Simulation summary

At the hybrid DFT (HSE06) level, CePd6O8 (Immm) shows a calculated minimum direct band gap of 0.98 eV.
According to HSEsol, MgAl4Te7 (No. 5) has a calculated minimum direct band gap of 2.44 eV, a bandgap calculated with spin–orbit coupling (SOC) of 2.11 eV, a volumetric mass density of 4.53 g/cm^3 and an energy above the lowest-energy combination of other phases of 8 meV per atom.
At the hybrid DFT (HSE06) level, β-selenious anhydride shows a calculated minimum direct band gap of 5.45 eV and a bandgap calculated with spin–orbit coupling (SOC) of 5.17 eV.
According to hybrid DFT (HSE06), ordered Sn0.25Ge0.75B3 (No. 46) has a calculated minimum direct band gap of 2.16 eV and a volumetric mass density of 4.40 g/cm^3.
According to hybrid DFT (HSE06), LiLa2VO6 (No. 5) has a calculated minimum direct band gap of 4.89 eV.
According to r²SCAN+U, aluminium orthovanadate (No. 152) has a calculated minimum direct band gap of 4.04 eV.
According to hybrid DFT (HSE06), CaSnTe2 (No. 129) has a calculated minimum direct band gap of 0.91 eV and a bandgap calculated with spin–orbit coupling (SOC) of 0.74 eV.
According to hybrid DFT (HSE06), B2O3NH3 (P1) has a calculated minimum direct band gap of 7.17 eV.
At the hybrid DFT (HSE06) level, SrIn2AsP (No. 62) shows a calculated minimum direct band gap of 0.64 eV.
According to hybrid DFT (HSE06), KAgF3 (Pnma) has a calculated minimum direct band gap of 2.35 eV, a volumetric mass density of 4.02 g/cm^3 and an energy above the lowest-energy combination of other phases of -23 meV per atom.
At the hybrid DFT (HSE06) level, delafossite AgScO2 shows a calculated minimum direct band gap of 4.16 eV.
At the hybrid DFT (HSE06) level, Gd3BiO3 (No. 12) shows a calculated minimum direct band gap of 0.96 eV.
According to hybrid DFT (HSE06), InAl2BiSb2 (P-4m2) has a calculated minimum direct band gap of 0.90 eV.
At the hybrid DFT (HSE06) level, CdAsP (No. 24) shows a calculated minimum direct band gap of 1.76 eV, a volumetric mass density of 5.05 g/cm^3 and an energy above the lowest-energy combination of other phases of 37 meV per atom.
According to hybrid DFT (HSE06), Ga4Hf3Sn2O16 (No. 12) has a calculated minimum direct band gap of 4.53 eV and a bandgap calculated with spin–orbit coupling (SOC) of 4.53 eV.
At the hybrid DFT (HSE06) level, RbBaAsSe4 (No. 62) shows a calculated minimum direct band gap of 1.90 eV.
According to HSE06+D3, Bi2SnS4 (No. 166) has a calculated minimum direct band gap of 0.96 eV, a volumetric mass density of 6.45 g/cm^3 and an energy above the lowest-energy combination of other phases of 61 meV per atom.
At the hybrid DFT (HSE06) level, ordered Ge0.75Si0.25 (No. 115) shows a calculated minimum direct band gap of 1.18 eV.
According to hybrid DFT (HSE06), arsenic anhydride (No. 92) has a calculated minimum direct band gap of 3.66 eV.
At the r²SCANh level, Ca7(CN2)3F8 (No. 12) shows a calculated minimum direct band gap of 5.60 eV, a volumetric mass density of 2.72 g/cm^3 and an energy above the lowest-energy combination of other phases of 29 meV per atom.
According to hybrid DFT (HSE06), tetragonal BaTiO3 (P4mm) has a calculated minimum direct band gap of 3.69 eV and a bandgap calculated with spin–orbit coupling (SOC) of 3.31 eV. As measured, it has a smallest direct gap of 3.13 eV (tetragonal, single crystal, 298 K, from k^2 extrapolation, optical absorption edge) and a band gap of 3.3 eV (tetragonal).
According to DFT (r2SCAN), MnAlSi (I4mm) has a calculated minimum direct band gap of 1.13 eV.
At the r²SCAN+rVV10 level, RbSb3Se5 (No. 14) shows a calculated minimum direct band gap of 1.47 eV.
At the hybrid DFT (HSE06) level, Ti2Po3O10 (No. 2) shows a calculated minimum direct band gap of 3.40 eV, a bandgap calculated with spin–orbit coupling (SOC) of 2.57 eV, a volumetric mass density of 7.47 g/cm^3 and an energy above the lowest-energy combination of other phases of 12 meV per atom.